Compound  Case  Functional  Result
the reaction Ta(NH2)Cl3* → Ta(HCl)(NH)Cl2* on N-terminated ε-TaN(10-11)  -  rev-vdW-DF2  N-H bond length in the transition state (breaking bond) 1.74 Å; chlorine-hydrogen distance in the activated complex (bond being formed) 1.37 Å; ν‡ (magnitude of the imaginary frequency, fixed slab) 123 cm-1; net adsorbate charge at the transition state from Bader analysis -0.44 e; ZPE(TS) − ZPE(reactant state) -0.18 eV
the reaction Ti(NH2)I2* → Ti(NH)I2* + H* on N/Ti-terminated TiN(100)  -  rev-vdW-DF2  N-H bond length in the transition state (breaking bond) 1.35 Å; ν‡ (magnitude of the imaginary frequency, fixed slab) 1457 cm-1; net adsorbate charge at the transition state from Bader analysis -0.11 e; ZPE(TS) − ZPE(reactant state) -0.15 eV
the reaction CH3NH* → CH3N* + H* on Ir(111)  -  rev-vdW-DF2  N-H bond length in the transition state (breaking bond) 1.37 Å; ν‡ (magnitude of the imaginary frequency, fixed slab) 1080 cm-1; net adsorbate charge at the transition state from Bader analysis -0.28 e; ZPE(TS) − ZPE(reactant state) -0.17 eV
reaction Mo(N(CH3)2)2(NH2)* → Mo(HN(CH3)2)(N(CH3)2)(NH)* on Mo/N-terminated β-Mo2N(001)  -  rev-vdW-DF2  N-H bond length in the transition state (breaking bond) 1.27 Å; nitrogen-hydrogen distance in the activated complex (bond being formed) 1.37 Å; ν‡ (magnitude of the imaginary frequency, fixed slab) 1462 cm-1; net adsorbate charge at the transition state from Bader analysis -0.53 e; ZPE(TS) − ZPE(reactant state) -0.14 eV
decomposition of (CH3)3CNH* into (CH3)3CN* and H* over the Mo/Si-terminated (110) facet of MoSi2 in its tetragonal phase  -  rev-vdW-DF2  N-H bond length in the transition state (breaking bond) 1.35 Å; ν‡ (magnitude of the imaginary frequency, fixed slab) 1073 cm-1; net adsorbate charge at the transition state from Bader analysis -1.12 e; ZPE(TS) − ZPE(reactant state) -0.18 eV
the reaction NH3* + Br* → NH2* + HBr* on Mo(111)  -  rev-vdW-DF2  N-H bond length in the transition state (breaking bond) 2.07 Å; hydrogen-bromine distance in the activated complex (bond being formed) 1.47 Å; ν‡ (magnitude of the imaginary frequency, fixed slab) 413 cm-1; net adsorbate charge at the transition state from Bader analysis -0.57 e; ZPE(TS) − ZPE(reactant state) -0.17 eV
NH* + * → H* + N* on Al-terminated θ-CuAl2(001), with * a surface site  -  rev-vdW-DF2  N-H bond length in the transition state (breaking bond) 1.48 Å; ν‡ (magnitude of the imaginary frequency, fixed slab) 1523 cm-1; net adsorbate charge at the transition state from Bader analysis -2.31 e; ZPE(TS) − ZPE(reactant state) -0.20 eV
surface reaction CH2NH* → CH2N* + H* on the Si-terminated PtSi(011) surface (axes b < a < c)  -  rev-vdW-DF2  N-H bond length in the transition state (breaking bond) 1.49 Å; ν‡ (magnitude of the imaginary frequency, fixed slab) 1384 cm-1; net adsorbate charge at the transition state from Bader analysis -0.59 e; ZPE(TS) − ZPE(reactant state) -0.19 eV
formation of NH2* and H* from NH3* on the Ru(0001) slab with EtCp preadsorbed at a surface density of 1.9 nm⁻²  periodic surface cell of 1.59 square nanometres  rev-vdW-DF2  N-H bond length in the transition state (breaking bond) 1.55 Å; ν‡ (magnitude of the imaginary frequency, fixed slab) 1168 cm-1; net adsorbate charge at the transition state from Bader analysis -0.30 e; ZPE(TS) − ZPE(reactant state) -0.26 eV
elementary step NH3* + F* → NH2* + HF* on Co(0001)  -  rev-vdW-DF2  N-H bond length in the transition state (breaking bond) 1.47 Å; hydrogen-fluorine distance in the activated complex (bond being formed) 1.07 Å; ν‡ (magnitude of the imaginary frequency, fixed slab) 245 cm-1; net adsorbate charge at the transition state from Bader analysis -0.56 e; ZPE(TS) − ZPE(reactant state) -0.13 eV
reaction dmap* + NH3* → Hdmap* + NH2* on Cu(111)  Hdmap: 1-dimethylamino-2-propanol, dmap: 1-dimethylamino-2-propoxide  rev-vdW-DF2  N-H bond length in the transition state (breaking bond) 1.63 Å; oxygen-hydrogen distance in the activated complex (bond being formed) 1.04 Å; ν‡ (magnitude of the imaginary frequency, fixed slab) 109 cm-1; net adsorbate charge at the transition state from Bader analysis -0.48 e; ZPE(TS) − ZPE(reactant state) -0.08 eV
reaction CH2NH* → CH2N* + H* on Si-terminated ZrSi2(021) (axes c < a < b)  -  rev-vdW-DF2  N-H bond length in the transition state (breaking bond) 1.35 Å; ν‡ (magnitude of the imaginary frequency, fixed slab) 1320 cm-1; net adsorbate charge at the transition state from Bader analysis -1.33 e; ZPE(TS) − ZPE(reactant state) -0.20 eV